Computed values

NaReS4 in I41/amd; PBE; density 3.193 g/cm³; mean distance to the nearest neighbour 2.282 Å; lattice constant a 6.961 Å; lattice constant c 14.48 Å; mean distance from the Na site to its 12 nearest neighbours 3.694 Å